Calculated properties

[r2SCAN on HSE06 geometries] 4H-SiC [P63mc], H-vacancy pair (H_i–V_Si), 4H polytype, charge 0, spin 3/2, on the hexagonal site of Si, about C3v symmetry, nucleus: C with 4 Si at 1.88 to 1.89 Å, 2.91 Å from the atom with the most spin, mean of 3 alike (remark: a state with opposed spins is lower; not HSE06's ground state; in a test radical the isotropic part was over 25% off the all-electron value): isotropic ¹³C hyperfine coupling a = 6.56 MHz, axial ¹³C hyperfine coupling b (A∥ = a + 2b) = 1.73 MHz
[PBEsol on HSE06 geometries] C [Fd-3m], interstitial N, charge 0, spin 1/2, about C2v symmetry, nucleus: C with 4 C at 1.52 to 1.55 Å, 2.47 Å from the atom with the most spin, mean of 2 alike: isotropic ¹³C hyperfine coupling a = 12.9 MHz, axial ¹³C hyperfine coupling b (A∥ = a + 2b) = 1.07 MHz, net spin on the atom (in its Voronoi cell) = 0.003 electrons